## InGaZnO4 in the amorphous phase, O atom (neighbours Zn at 1.96 Å (which has 4 O), Zn at 2.03 Å (4 O), In at 2.19 Å (6 O), In at 2.23 Å (6 O); 2.58 Å from the defect) at an O vacancy (charge +2; the missing O was bonded to 1 Ga and 2 Zn; nearest metals Zn at 2.2 Å, Ga at 2.5 Å, Zn at 2.8 Å, Ga at 3.1 Å and Ga at 3.5 Å)
r2SCAN ΔSCF results
remark: not checked against measurements; a learned potential made the glass; without the cell's charged background, about 0.2 eV higher per unit of positive charge
O 1s core-level shift (CLS) from the mean O binding energy in the pristine film: -0.14 eV